First-principles data

formula	symmetry	case	functional	remark	V/N [A^3/atom]
orthorhombic Hf2NbTaSi4	#47	at a pressure of 12 GPa	PET-MAD-S 1.6 (machine-learned potential)	-	15.3
tetragonal Sc2TaBiO8	#82	-	PET-MAD-S 1.6 (machine-learned potential)	-	11.4
orthorhombic GaAl2As3	#44	-	GFN1-xTB (tight binding)	-	22.4
trigonal HfZrSO	#156	-	DFT (LDA)	-	14.0
HgSiN2	I-42d	at 2.5 GPa	DFT-PBE	-	12.3
hexagonal HfV4C3	#194	-1% [0001] uniaxial strain	PET-MAD-S 1.6 (machine-learned potential)	-	11.1
cubic TiMoCo4	#216	-	revPBE	-	12.3
ScGe2InTe5	P3m1	at 1 GPa	optB88-vdW	-	29.8
orthorhombic Be2ZnF6	#21	biaxially strained by +2.4% in the (001) plane	PET-OMat-S (machine-learned potential)	-	15.7
hexagonal ZnBi5	#189	at a pressure of 6 GPa	PET-MAD-S 1.6 (machine-learned potential)	doubtful: it relaxed to a cell whose proportions differ from the given one's by over 8%	27.1
monoclinic Sc4O3Se3	#10	-	DFT-PBE	-	19.2
LaLuAl2O6	R32	-2.4% biaxial strain in the (0001) plane	DFT (r2SCAN)	-	10.1